Computed values

crystal  symmetry  method  wavelength of the dip in R(λ) [nm]  reflectivity at the bottom of the spectral dip [%]
CrB-type ScSi  Cmcm  r²SCAN  560  40
Zr6Zn23Si  Fm-3m  r²SCAN  400  51
Sr$_{2}$PtGa$_{3}$  Pmm2  r²SCAN  400  32
Zr$_{4}$CSb$_{2}$P  P-3m1  r²SCAN  650  48
Ce$_{6}$Mg$_{23}$Si  Fm-3m  r²SCAN  580  58
TaWIr$_{2}$  P4/mmm  r²SCAN  720  46
SrAuSn$_{3}$  Cmmm  r²SCAN  410  49
Y3MgZn4  R-3m  r²SCAN  740  48
Y$_{4}$MgRu$_{2}$Ag  R-3m  r²SCAN  590  46
C14 ScFe$_{2}$  P6$_{3}$/mmc  r²SCAN  400  48
Ta$_{4}$FeRu$_{3}$  I4/mmm  r²SCAN  650  50
TaCoGa$_{5}$  P4/mmm  r²SCAN  400  44
hexagonal TmFe6Sn6  P6/mmm, no. 191  r²SCAN  470  47
CuAu6In  P4/mmm  r²SCAN  520  50
AuNbS2  P63/mmc  r²SCAN  470  33
PbTaS$_{2}$  P6$_{3}$/mmc  r²SCAN  650  35